Calculated properties

| formula | space group | case | theory | remark | result |
|---|---|---|---|---|---|
| SnSrLi2Te4 | #121 | - | r²SCANh | - | formation energy from the elements -1.05 eV per atom |
| W3Nb5 | #123 | - | DFT-r2SCAN | - | mean atomic volume 17.1 Å³ per atom |
| SnTi3Ca4Si4O20 | #2 | - | r²SCAN+U, scaled to measurement | - | r2SCAN+U-derived photon energy of Mn(II) emission 1.92 eV |
| BaNd2CoO5 | Immm | - | DFT-r2SCAN | without LO-TO splitting | highest phonon wavenumber at q = 0 (without LO–TO splitting) 698 1/cm |
| Zr2InN | P63/mmc | neutral N vacancy, N-rich | DFT-r2SCAN | - | formation energy E_f 4.60 eV |
| TaNb | Cmmm | (001) surface | DFT-r2SCAN | on the Ta side of (001), with the saddle 0.57 eV below the gas | E_a(H2O(g) dissociative adsorption, r2SCAN) 0.00 eV |
| K2BF6(010) surface | #8 | - | r²SCAN+rVV10 | - | EA (semi-local DFT) 5.83 eV; IE (semilocal DFT) 8.49 eV |
| NdIG (Fe5Nd3O12) | - | - | r²SCAN+U | 4f moments left out | magnetization M 0.25 μ_B/atom |
| InSiS3 | P1 | - | DFT-r2SCAN | - | mean atomic volume 24.4 Å³ per atom |
| Sn2Ge3Te5 | #160 | - | r²SCAN+rVV10 | - | formation energy from the elements -0.13 eV per atom |
| Cu2GeSe2S | #36 | - | DFT-HSE06 | - | calculated minimum vertical gap between the valence and conduction bands 1.02 eV |
| Ba2MnRuO6 | C2/m | neutral O vacancy | DFT-r2SCAN | - | vacancy-induced change in total magnetic moment 1.98 Bohr magnetons |